DFT results

Compound; Symmetry; System; Functional; Result
Fe2Co3Ni; C2/m; -; rVV10; "near-Fermi-level density of states (DOS, window half-width ≈ 0.2 eV) 0.932 states/eV per atom; spin polarisation of the electronic states near the Fermi level -55.23 %; largest on-site spin moment 2.532 μ_B"
rhombohedral tin germanide SnGe3; R-3m; +2% uniaxial strain along [11-20]; r2SCAN+SOC; near-Fermi-level density of states (DOS, window half-width ≈ 0.2 eV) 0.035 states/eV per atom
tetragonal zinc mercury oxide Zn4HgO5; I4/m; -; OFR2; near-Fermi-level density of states (DOS, window half-width ≈ 0.2 eV) 0.098 states/eV per atom
hexagonal strontium palladium antimonide SrPdSb; P-6m2; -; LDA+SOC; "near-Fermi-level density of states (DOS, window half-width ≈ 0.2 eV) 0.533 states/eV per atom; average vF 5.571 10⁵ m/s"